- NaLi2Sb (Fm-3m, cubic): PET-MAD-S 1.6 (machine-learned potential) E_form -0.71 eV atom⁻¹
- ScCr6Ge6(10-11) surface (P6/mmm, hexagonal), 3.8 Å thick: PBEsol (remark: doubtful: the cells may be in different spin or electronic states, so their differences needn't come from the stated change) vacuum work function 4.64 eV
- Pd5HgSe (P4/mmm), I substituting for Se, 1 in 4: optB88-vdW mean density of states in a window of roughly ±0.4 eV centred on E_F 0.408 states/eV per atom
- HoAgTe2 (P-421m, tetragonal): r2SCAN average volume per atom 29.8 A^3/atom
- Mg5Rh4In (P4/mmm, tetragonal): BEEF-vdW theoretical band gap E_g 0.00 eV
- RbCl2 (I4/mmm): PBEsol theoretical maximum bandgap in the neighbourhood of the Fermi energy 2.578 eV, theoretical E_LUMO − E_HOMO 2.578 eV
- Co3Ni4 (I4/mmm, tetragonal), Zn_Co center (next to 4 Co and 8 Ni), Zn doping level: 16.7%: r2SCAN length of lattice vector a 2.487 angstrom, c-axis lattice parameter 24.37 angstrom, ⟨d_NN⟩ (dopant site, 12-fold coordination) 2.495 angstrom, volume change per atom 1.587 %
- LaCuO3 (Ama2), (010) surface, 6.3 Å film: r2SCAN+rVV10 γ_surf 1.21 J/m²
- 2H-TaSe2 (P63/mmc): r2SCAN+D3(BJ) mean density of states in a window of roughly ±0.4 eV centred on E_F 0.629 states/eV per atom
- manganese disilicide, (001) film, film thickness ~15 Å: WC magnetization M 0.28 μB/atom
- Y5GaGe3 (Cm, monoclinic): PBEsol E_form -0.84 eV atom⁻¹
- TiGeN2O (Cc), (010) surface, 6.0 Å film: HSE06 theoretical band gap E_g 3.17 eV
- NbPdSi (Pnma), Pb substituting for Nb, 25% Pb: HSEsol mean density of states in a window of roughly ±0.4 eV centred on E_F 0.393 states/eV per atom
- ordered GeS0.25Se0.75 (Cmc21, orthorhombic): rev-vdW-DF2 conduction-band effective mass 0.25 m_e
- SnGe4 (I41/a): r2SCAN length of lattice vector a 9.252 angstrom, c-axis lattice parameter 5.865 angstrom, ρ_calc 5.415 g/cm³, nearest-neighbor distance averaged over all atoms 2.500 angstrom, shortest distance between non-H atoms 2.464 angstrom
- Co2Cu2Ni (C2/m): r2SCAN ρ_calc 9.151 g/cm³, nearest-neighbor distance averaged over all atoms 2.427 angstrom, length of lattice vector a 7.786 angstrom, lattice parameter b 3.528 angstrom, c-axis lattice parameter 5.484 angstrom, cell angle beta (conventional cell) 133.0 deg
- Ta2WMo5N8 (P3m1, trigonal), molybdenum-site vanadium (site 4 of 5), V doping level: 20%: PBEsol mean density of states in a window of roughly ±0.4 eV centred on E_F 0.339 states/eV per atom
- trichromium dicarbide(110) surface (Cmcm, orthorhombic), 5.3 Å thick: r2SCAN vacuum work function 4.33 eV
- AsNbO4 (P-1, triclinic), sheet, 2 layers thick: r2SCAN+D3(BJ)-ATM hole eff. mass (directional harmonic avg.) 2.336 m_e
- ScZr2Fe (P4mm, tetragonal), Hf_Zr center (13-fold site), site fraction 1/16: r2SCAN length of lattice vector a 3.177 angstrom, c-axis lattice parameter 7.745 angstrom, ⟨d_NN⟩ (dopant site, 13-fold coordination) 3.003 angstrom, volume change per atom -0.189 %
- MnFeB3 (Cmcm), (001) surface, 10.3 Å film: r2SCAN+rVV10 vacuum work function 5.23 eV
- CsSe3 (P-1, triclinic): PET-OMat-S (machine-learned potential) average volume per atom 39.0 A^3/atom
- ordered MoAs0.5P0.5 (P-6m2, hexagonal): HISS mean density of states in a window of roughly ±0.4 eV centred on E_F 0.332 states/eV per atom
- ordered GeS0.5Se0.5, Ge_Se^{0} center in a sheet, 32 atoms per supercell: LDA (remark: doubtful) vacuum work function 4.60 eV
- V3Al(010) surface (Cmmm, orthorhombic), 4.2 Å thick: PBEsol γ_surf 2.17 J/m²
- Pb7GaSn (P312): vdW-DF-cx (remark: doubtful: it includes the strain energy of another functional's geometry) E_form 0.00 eV atom⁻¹
- NaGeSb (P63mc, hexagonal): PET-OMat-S (machine-learned potential) C44 9.56 GPa, ν_VRH 0.269, longitudinal acoustic velocity (polycrystalline average) 3.372 km/s, polycrystalline transverse sound velocity 1.895 km/s, Θ_D (elastic) 205.3 K
- Co7Pd2Ni5 (P3m1, trigonal): PBEsol C13 138.0 GPa, C33 401.1 GPa, C44 72.82 GPa, largest on-site spin moment 1.780 μ_B, ν_VRH 0.318
- MgPt5Ag2(100) surface (I4/mmm, tetragonal), 7.9 Å thick: r2SCAN mean density of states in a window of roughly ±0.2 eV centred on E_F 0.761 states/eV per atom
- Nb2TiMoC4 (I-4m2), (100) surface, 6.6 Å film: r2SCAN+D3(BJ)-ATM γ_surf 1.78 J/m²
- Pt2Ni3Al5(110) surface (P2/m, monoclinic), 10.9 Å thick: HSE06 vacuum work function 4.55 eV
- Pd2Ni (Immm, orthorhombic): PET-OMat-S (machine-learned potential) G_H 51.93 GPa, E_VRH 141.3 GPa, ν_VRH 0.360, longitudinal acoustic velocity (polycrystalline average) 4.698 km/s, polycrystalline transverse sound velocity 2.195 km/s, Θ_D (elastic) 305.7 K